## amorphous InGaZnO4, In atom (neighbours O at 2.12, 2.13, 2.15, 2.19, 2.29 and 2.37 Å; nearest metal Ga at 3.08 Å; 3.29 Å from the defect) at interstitial H (charge 0; as H on metal; nearest metals Zn at 1.7 Å, Zn at 2.0 Å, Ga at 2.7 Å, Zn at 2.9 Å and In at 3.2 Å)
HSE06 on r2SCAN geometries results
remark: a learned potential made the glass; this method's Ga and In couplings were 30 to 70% too small in two measured radicals; the isotropic part lacks core polarization; this form is never the stable one in HSE06
isotropic ¹¹⁵In hyperfine coupling: -24.6 MHz
principal ¹¹⁵In hyperfine value (smallest in size): -23.6 MHz
principal ¹¹⁵In hyperfine value (middle in size): -24.6 MHz
principal ¹¹⁵In hyperfine value (largest in size): -25.6 MHz